HSE06@PBE gives an isolated sheet of HfSSe an electron affinity of 4.8 eV.

DFT-PBE gives an isolated sheet of GeBiSbTe₄ (remark: doubtful) an electron affinity of 4.9 eV.

DFT (LDA) gives a sheet of BiSbSe3 (+1.2% biaxial strain in its plane) (remark: doubtful) an electron affinity of 5.5 eV.

DFT-r2SCAN predicts that a sheet of CuBr has an electron affinity of 3.4 eV.

DFT-PBEsol predicts that an isolated sheet of thallium iodide (both in-plane lattice constants changed by +0.5%) has an electron affinity of 2.6 eV.

HSEsol gives a sheet of CuF2 an electron affinity of 5.2 eV.

DFT-PBEsol predicts that an isolated sheet of SnPtSe₄ (both in-plane lattice constants changed by -1%) has an electron affinity of 4.6 eV.

MS2 gives an isolated sheet of tin monoxide an electron affinity of 2.6 eV.

HSEsol predicts that a sheet of HfSnS2Se2 (+1.5% uniaxial strain along a shortest lattice vector) (remark: doubtful) has an electron affinity of 6.2 eV.

DFT-PBEsol predicts that an isolated sheet of MoSSe (remark: doubtful) has an electron affinity of 3.6 eV.

HSEsol predicts that an isolated sheet of ScTeCl (both in-plane lattice constants changed by +1%) (remark: doubtful) has an electron affinity of 3.3 eV.

HSE06@PBE predicts that a sheet of MgI2 has an electron affinity of 2.3 eV.

DFT-PBEsol predicts that an isolated sheet of WSSe (both in-plane lattice constants changed by -1.5%) (remark: doubtful) has an electron affinity of 3.3 eV.

HSEsol gives an isolated sheet of GeBiInSe₄ (remark: doubtful) an electron affinity of 5.5 eV.

DFT-HSE06 gives an isolated sheet of SnSb₂Te₄ (both in-plane lattice constants changed by -0.8%) an electron affinity of 4.2 eV.

DFT-PBE gives an isolated sheet of SnZnTe₂ (remark: doubtful) an electron affinity of 4.6 eV.